Calculated properties

SiH2SiH2_ad on the mixed Co–Si termination of CoSi(100) already covered by Si adatoms at an areal density of 12.8 nm⁻² (lateral cell area: 1.17 nm²) was studied in r2SCAN+rVV10//rev-vdW-DF2 (remark: the same calculation in rev-vdW-DF2 missed its lab check on clean surfaces; the surface itself rearranges; the slab's lower magnetic state isn't used), where its E_form using SiH4 gas and H2 gas as references equals -0.73 eV and its change in E_ads with respect to the pristine surface (positive = less strongly bound) equals 1.76 eV. Within DFT-HSE06, F on O's site in amorphous In-Ga oxide (In:Ga = 2:1) (at an O site originally bonded to Ga at 1.83 Å, In at 2.03 Å, In at 2.11 Å, Fermi level at the conduction band minimum, against ½F2 and ½O2) (remark: a learned potential made the glass; not checked against measurements; one site in one model) is found to have a formation energy in charge state +1 of -0.98 eV. Within rev-vdW-DF2, SiHF2 adsorbed on Si/Ti-terminated C54-TiSi2(131) (axes a < b < c) (remark: this method missed its lab check) is found to have a formation energy relative to HF(g), SiH4(g) and H2(g) of -3.97 eV. Al(CH3CH(CH2)CH3)3Cl on Al/Ni-terminated NiAl(110) was studied in r2SCAN+rVV10//rev-vdW-DF2 (remark: the same calculation in rev-vdW-DF2 missed its lab check), where its E_f (vs. Al(s), CH4(g), HCl(g), H2(g)) equals 6.41 eV. Within RPBE//rev-vdW-DF2, Ti(cyclo[CCHCHCHCHCH]) adsorbed on Si-terminated TiSi(210) (axes b < c < a) (remark: the same calculation in rev-vdW-DF2 missed its lab check) is found to have a formation energy referenced to solid Ti and gas-phase CH4 and H2 of 7.21 eV. an interstitial N2 molecule in amorphous Ga-Zn oxide (Ga:Zn = 2:1) (at a site beside a void where it rests at charge 0 as an N2 molecule, with N bonded to no metal, and N bonded to Zn at 2.20 Å, Fermi level at the conduction band minimum, against N2 gas) was studied in DFT-HSE06 (remark: a learned potential made the glass; not checked against measurements; without dispersion; one site in one model), where its formation energy in charge state 0 equals 1.35 eV. Within r2SCAN+rVV10//rev-vdW-DF2, SiH3 adsorbed on Rh(111) precovered with 9.9 Si per nm² (1.01 nm² cell) (remark: the same calculation in rev-vdW-DF2 missed its lab check on clean surfaces; the slab's lower magnetic state isn't used) is found to have an E_form using SiH4 gas and H2 gas as references of -0.95 eV. Co(CH2CCH2)(CO)2 on Co(0001) was studied in optB88-vdW//rev-vdW-DF2 (remark: the same calculation in rev-vdW-DF2 missed its lab check; some starts fell apart, so it may be short-lived), where its E_f (vs. Co(s), CH4(g), H2O(g), H2(g)) equals 5.57 eV.